Task: estimate the MACE-MPA-0 (machine-learned potential) result for IrLiPSc (F-43m, no. 216).
Answer: B0 151 GPa

Task: estimate the PBEsol result for AlZn8 (I4/mmm, no. 139).
Answer: B0 87 GPa

Task: estimate the PBEsol result for HfNi4Sb4TiZr (I-4, no. 82).
Answer: B0 124 GPa

Task: estimate the PBEsol result for MnFe2Ga3 (Cmmm).
Answer: B0 113 GPa

Task: estimate the r2SCAN result for Be3Hg2Se3Te2 (Cm, no. 8).
Answer: B0 56 GPa

Task: estimate the PET-OMat-S (machine-learned potential) result for SeSr3Te2 (Immm, no. 71).
Answer: B0 35 GPa

Task: estimate the HSE06 result for Sc2GaAl3P6 (P31m).
Answer: B0 80 GPa

Q: What does PBEsol give for LuMgNS (P4/mmm, no. 123)?
A: The B0 is 119 GPa.

Task: estimate the HISS result for Al3Rh2Ti (P4/mmm, no. 123).
Answer: B0 176 GPa

Task: estimate the PET-OMat-S (machine-learned potential) result for BaLaGa2Ge2 (P-3m1).
Answer: B0 51 GPa

Task: estimate the PBEsol result for ordered AlP0.75As0.25 (I-42m, no. 121).
Answer: B0 83 GPa

Q: What does SevenNet-0 (machine-learned potential) give for AlC2CsO3S3 (P1, no. 1)?
A: The B0 is 24 GPa.